Computed values

Compound & Space group & System & Method & Remark & Result \\
\hline
tetragonal HfTiN$_{2}$ & P4/mmm, #123 & neutral Ti vacancy (V$_{\mathrm{Ti}}$), 32-site supercell & DFT (PBE) & - & density of states within about 0.4 eV of the Fermi level 0.405 states/eV per atom \\
rock-salt VC & Fm$\bar{3}$m, #225 & - & DFT (PBEsol) & - & density of states within about 0.4 eV of the Fermi level 0.560 states/eV per atom \\
hexagonal Na$_{2}$NBr & P$\bar{6}$m2, #187 & - & DFT (PBEsol) & - & density of states within about 0.4 eV of the Fermi level 0.319 states/eV per atom \\
orthorhombic TiTaAl$_{6}$ & Cmmm, #65 & neutral N in an interstitial position (N$_{\mathrm{i}}$), 32-site supercell & DFT (LDA) & - & density of states within about 0.4 eV of the Fermi level 0.312 states/eV per atom \\
cubic VCr & Pm$\bar{3}$m, #221 & - & RPBE & - & density of states within about 0.4 eV of the Fermi level 0.895 states/eV per atom \\
tetragonal Ba$_{2}$CuO$_{2}$Te & P4/mmm, #123 & Bi substituting for Cu (Bi$_{\mathrm{Cu}}$), 1 of 4 replaced & DFT (PBE) & - & density of states within about 0.4 eV of the Fermi level 0.133 states/eV per atom \\
rhombohedral CdSnAs$_{2}$ & R$\bar{3}$m, #166 & - & DFT (r2SCAN) & - & density of states within about 0.4 eV of the Fermi level 0.485 states/eV per atom \\
rhombohedral GeSc$_{2}$Se$_{2}$Te$_{2}$ & R3m, #160 & neutral Te vacancy (V$_{\mathrm{Te}}$) (next to 3 Ge), 28-site supercell & r²SCAN+SOC & - & density of states within about 0.4 eV of the Fermi level 0.270 states/eV per atom \\
rhombohedral Li$_{2}$Si & R$\bar{3}$m, #166 & Ge substituting for Si (Ge$_{\mathrm{Si}}$), 1 of 8 replaced & DFT (PBEsol) & - & density of states within about 0.4 eV of the Fermi level 0.187 states/eV per atom \\
Pd6ZnPb & P4/mmm & neutral Pd vacancy (site 2 of 2), 32-atom cell & DFT (PBEsol) & - & density of states within about 0.4 eV of the Fermi level 0.789 states/eV per atom \\
orthorhombic IrNiGe$_{2}$ (100) & Pmn2$_{1}$, #31 & film 5.4 angstroms in thickness & PW91 & - & density of states within about 0.4 eV of the Fermi level 0.523 states/eV per atom \\
orthorhombic CoNiRuSi$_{6}$ & Imm2, #44 & - & PW91 & - & density of states within about 0.4 eV of the Fermi level 0.356 states/eV per atom \\
trigonal ZrTa$_{2}$Si$_{9}$C$_{12}$ & P31m, #157 & - & r²SCAN+rVV10 & - & density of states within about 0.4 eV of the Fermi level 0.205 states/eV per atom \\
GeSi8C3 & P3m1 & neutral Si vacancy (site 3 of 8), 36-atom cell & GFN1-xTB (tight binding) & - & density of states within about 0.4 eV of the Fermi level 0.158 states/eV per atom \\
trigonal In$_{3}$Al$_{3}$N$_{4}$As$_{2}$ & P3m1, #156 & - & revTPSS & - & density of states within about 0.4 eV of the Fermi level 0.065 states/eV per atom \\
cubic MoWCo$_{4}$ & F$\bar{4}$3m, #216 & - & DFT (PBEsol) & - & density of states within about 0.4 eV of the Fermi level 1.573 states/eV per atom; spin polarisation near the Fermi level -11.11 %; largest spin moment on one atom 0.360 μB \\
D023 ZrAl$_{3}$ & - & Hg substituting for Al (Hg$_{\mathrm{Al}}$) (site 3 of 3), x_Hg = 8.33% & LAK & - & density of states within about 0.4 eV of the Fermi level 0.270 states/eV per atom \\
LaPd2Sb2 & P4/nmm & Ge substituting for Sb (5-fold site), 6.25% Ge & DFT (r2SCAN) & - & density of states within about 0.4 eV of the Fermi level 0.393 states/eV per atom \\
hexagonal Ru$_{2}$B$_{3}$ & P6$_{3}$/mmc, #194 & neutral B interstitial (B$_{\mathrm{i}}$), 40-site supercell & DFT (PBE) & - & density of states within about 0.4 eV of the Fermi level 0.305 states/eV per atom \\
HfMoN2 & P-6m2 & Zr substituting for Hf, 25% Zr & revPBE & doubtful: differences from other cells or methods may come from unequal k-meshes, smearings or other settings & density of states within about 0.4 eV of the Fermi level 0.543 states/eV per atom \\
B2 AgCd & - & neutral Cd vacancy (V$_{\mathrm{Cd}}$), 32-site supercell & DFT (PBEsol) & - & density of states within about 0.4 eV of the Fermi level 0.281 states/eV per atom \\
tetragonal Ba$_{2}$LaCu$_{2}$TaO$_{8}$ & P4/mmm, #123 & - & DFT (PBE) & - & density of states within about 0.4 eV of the Fermi level 0.158 states/eV per atom \\
Y$_{2}$ClF & - & sheet & DFT (PBE) & doubtful & density of states within about 0.4 eV of the Fermi level 0.941 states/eV per atom \\
Mo & Im-3m & Ta substituting for Mo, 12.5% Ta & DFT (r2SCAN) & doubtful: differences from other cells or methods may come from unequal k-meshes, smearings or other settings & density of states within about 0.4 eV of the Fermi level 0.507 states/eV per atom \\
AlB2-type NbB2 & P6/mmm & - & SCAN & - & density of states within about 0.4 eV of the Fermi level 0.304 states/eV per atom \\
2H-TaS$_{2}$ & - & - & r²SCAN+rVV10 & doubtful & density of states within about 0.4 eV of the Fermi level 0.593 states/eV per atom \\
cubic YBi$_{3}$Se$_{4}$ & Pm$\bar{3}$m, #221 & - & DFT (PBEsol) & - & density of states within about 0.4 eV of the Fermi level 0.697 states/eV per atom \\
cubic ZnPb & Pm$\bar{3}$m, #221 & - & AM05 & doubtful & density of states within about 0.4 eV of the Fermi level 0.450 states/eV per atom \\
orthorhombic CuAl$_{4}$ & Immm, #71 & neutral Al vacancy (V$_{\mathrm{Al}}$) (next to 11 Al and 1 Cu), 35-site supercell & DFT (PBEsol) & - & density of states within about 0.4 eV of the Fermi level 0.388 states/eV per atom \\
rhombohedral RhPt & R$\bar{3}$m, #166 & - & WC & - & density of states within about 0.4 eV of the Fermi level 1.551 states/eV per atom \\
Al6N5P & P3m1 & neutral H interstitial, 36-atom cell & DFT (r2SCAN) & doubtful & density of states within about 0.4 eV of the Fermi level 0.083 states/eV per atom \\
L10 CuNi & P4/mmm & - & DFT (PBEsol) & doubtful & density of states within about 0.4 eV of the Fermi level 1.122 states/eV per atom \\